First-principles data

ωB97M-V//ωB97X-D3(BJ) run on gas-phase conversion of MoF5I to MoF4I2 via protonolysis by HI with release of HF (remark: this method missed its lab check on transition metals' reaction enthalpies) finished: Δ_rH(298 K) = 29.8 kJ/mol, reaction Gibbs free energy (T = 100 °C, p = 1 bar) = 33.5 kJ/mol, reaction Gibbs free energy (T = 200 °C, p = 1 bar) = 34.8 kJ/mol, reaction Gibbs free energy (T = 300 °C, p = 1 bar) = 36.2 kJ/mol, reaction Gibbs free energy (T = 400 °C, p = 1 bar) = 37.6 kJ/mol
rev-vdW-DF2//r2SCAN+rVV10 run on Ge(100)-(2×1):H with one H per dimer atom, etch step (*Ge)2(*GeH)GeBr + H2O(g) → (*Ge)2GeBr(OH) + *GeH2 (H2O breaking the Ge-Ge dimer bond), periodic slab with a lateral area of 1.28 nm² (remark: r2SCAN+rVV10 missed its lab check on barriers) finished: E(TS) − E(adsorbed reactants) = 1.22 eV, transition-state energy relative to the separated reactants = 0.94 eV, energy barrier for the reverse reaction = 0.89 eV, overall activation energy (maximum energy increase from any state to any subsequent state) = 1.22 eV
DFT-PBEsol run on alpha-cristobalite SiO2 (101) surface carrying 4.9 × 10¹⁴ single silanols/cm², band of the rock of CH3 bonded to N (mixed with the antisymmetric N-C stretch of CH3 bonded to N; the 4th highest in wavenumber of 4 such; 4 modes per cell) at the reacting site after the step O-H* + SiMe2(NMe2)2 → O-SiMe(NMe2)2* + CH4, lateral cell size 1.6 nm² (remark: not checked against measurements; the product may have lower forms; rough, from few k-points) finished: infrared intensity per cell, sum of the two in-plane polarizations = 12 km/mol
optB86b-vdW run on monolayer SnSSe on monolayer ZrS2, Se-Sn-S from the bottom, in the stacking halfway between AbC AcB and AbC BaC, anion positions in capital letters, lowest plane first, strained to remove the lattice mismatch (remark: not checked against measurements) finished: electrostatic potential difference (vacuum above minus vacuum below) = -252.1 mV
LAK on r2SCAN geometries run on a-In-Ga-O (cation ratio In:Ga = 1:5), O atom (bonded to 2 In and 2 Ga; 3.37 Å from the defect) at an O vacancy with one H 3.2 Å away (charge -1; as H on metal; the missing O was bonded to 3 Ga; the metals nearest to the vacant site are Ga at 1.6 Å, In at 1.8 Å, Ga at 2.1 Å, Ga at 3.1 Å and Ga at 3.4 Å) (remark: such values missed their lab check; a learned potential made the glass; metals trap two of the electrons, and in HSE06 such forms are almost never as stable as charge +1) finished: NQCC C_Q for ¹⁷O = 1.71 MHz
r2SCAN+rVV10 run on silicon (001) (clean, 2x1 reconstruction), band of the Ge-B stretch of BH2 bonded to two Ge (the higher in wavenumber of 2 such; one mode per cell) at the reacting site after the step BH3(g) → BH2* + H* (at the two atoms of one dimer (bare Ge and bare Ge)), lateral cell size 2.4 nm² (remark: the product may have lower forms) finished: average length of the stretching bonds = 1.980 angstrom, longitudinal Cartesian force constant between the bonded atoms = 11.8 eV/Å², participation of the named motion in the band = 74 %
G0W0@ωB97X-D3(BJ)//ωB97X-D3(BJ) run on gaseous Pb(OH)4, name: tetrahydroxolead finished: binding energy of the occupied level numbered 1 from the HOMO, degenerate sets counted once = 11.7 eV
r2SCAN+rVV10 run on unpassivated β-Ga2O3 (010) surface, etch step PF3(g) → F (on 2 Ga) + PF2 (on 1 Ga and 1 O), with the surface's Ga-O parted (PF3 breaking its P-F bond), periodic slab with a lateral area of 1.37 nm² (remark: not checked against measurements; the surface is metastable, as it has a lower form) finished: E(product) − E(separated reactants) = -3.09 eV
optB88-vdW//rev-vdW-DF2 run on the reaction SiH3CH3* → CH3* + SiH3* on Si-terminated MnP-type RhSi(011) (axes b < a < c) precovered with 4.4 PF3 per nm², 1.58 nm² cell (remark: not checked against measurements) finished: ΔE_r (each adsorbed species calculated separately) = -0.16 eV
HISS run on Si2N2O (disilicon dinitride oxide) (Cmc2_1), Sb_{Si} defect, total spin moment of 0 μB in the +1 charge state and 1 μB in the 0 charge state (remark: such values missed their lab check) finished: free-to-bound emission linewidth at 0 K (electron capture in charge state +1) = 0.52 eV, photoluminescence linewidth at 0 K for recombination of a valence-band hole with the defect in charge state 0 = 0.64 eV
DFT-PBEsol run on polar orthorhombic (Pca21) HfO2 with Sr on 6.25% of the cation sites and compensating vacancies on 3.12% of the O sites, (111) film at -2% biaxial strain, one quasi-random Hf30Sr2O62 cell, uniform polarization reversal with the polar and spacer layers swapping roles (remark: the same calculation in r2SCAN+rVV10 missed its lab check; real films switch at far lower fields) finished: intrinsic coercive field from the maximum slope of the switching path, forward = 6.9 MV/cm, intrinsic coercive field for backward switching, from the steepest slope of the energy path = 3.9 MV/cm
r2SCAN+rVV10 run on amorphous HfO2 bearing 6.7 fluorine atoms per square nanometer, Cl atom (bonded to Ta; one of 3 alike) of intact adsorbed TaCl5, surface concentration Γ = 0.84 nm⁻² (remark: one small patch, and a learned potential made the glass; the surface is metastable, as it has a lower form) finished: length of the Cl–Ta bond = 2.26 angstrom, perpendicular height above the outermost heavy atom of the adsorbate-free substrate = 0.4 angstrom
DFT-PBEsol run on ZnO (P63mc), wurtzite structure, under a constant hydrostatic tension of 2 GPa, in shear on (0001) along [1-100], other stresses relaxed, stress and strain counted from the hydrostatic state finished: shear stress based on instantaneous area at a shear strain γ of 1.4% = 0.53 GPa, shear stress based on instantaneous area at a shear strain γ of 3.5% = 1.31 GPa, shear stress based on instantaneous area at a shear strain γ of 7% = 2.59 GPa, shear stress based on instantaneous area at a shear strain γ of 10.5% = 3.80 GPa, shear stress based on instantaneous area at a shear strain γ of 14% = 4.93 GPa, shear stress based on instantaneous area at a shear strain γ of 17.5% = 5.94 GPa
HSE06 + one-dimensional multiphonon theory run on m-zirconia, F_{O} defect, O sublattice position coordinated by 3 Zr atoms, mean separation 2.09 Å, total spin magnetization 0 μB (charge state +1), 1 μB (charge state 0) (remark: from an extrapolated curve; near or past the s-wave limit, so it only shows fast capture; such values missed their lab check badly, and real capture can be far faster) finished: direct multiphonon electron capture cross-section at 300 K, charge state +1 = 1.5e-13 cm², direct multiphonon electron capture cross-section at 150 K, charge state +1 = 2e-13 cm², direct multiphonon electron capture cross-section at 450 K, charge state +1 = 1.4e-13 cm², electron trapping coefficient at 300 K via direct multiphonon emission, trap charge state +1 prior to capture = 9.9e-07 cm³/s, apparent activation energy for thermally activated electron capture, from σ_n(T) near 300 K, capture at charge +1 = 0.00 eV
DFT (LDA) run on nitrogen-doped polar orthorhombic Hf0.5Zr0.5O2 (space group Pca2_1), N on 3.12% of anion sites, compensating V_O on 1.56% of O sites, (111)-oriented film at -2% epitaxial strain, biaxial, one Hf16Zr16O61N2 special quasirandom structure, uniform switching through the Pbcm phase, oxygen ions passing through the cation planes (remark: the same calculation in r2SCAN+rVV10 missed its lab check; real films switch at far lower fields) finished: intrinsic coercive field from the maximum slope of the switching path, forward = 18.7 MV/cm, intrinsic coercive field for backward switching, from the steepest slope of the energy path = 19.1 MV/cm
collision theory for hard spheres 5 Å across run on bimolecular gas-phase exchange InH2Cl + AlH3 → InH3 + AlH2Cl (remark: not checked against measurements; no saddle was found, and the real rate may be far lower) finished: log10 of an upper limit on the rate constant (cm³ molecule⁻¹ s⁻¹) at 100 °C in the high-pressure limit = -9.4, log10 of an upper limit on the rate constant (cm³ molecule⁻¹ s⁻¹) at 200 °C in the high-pressure limit = -9.3, log10 of an upper limit on the rate constant (cm³ molecule⁻¹ s⁻¹) at 300 °C in the high-pressure limit = -9.3, log10 of an upper limit on the rate constant (cm³ molecule⁻¹ s⁻¹) at 400 °C in the high-pressure limit = -9.2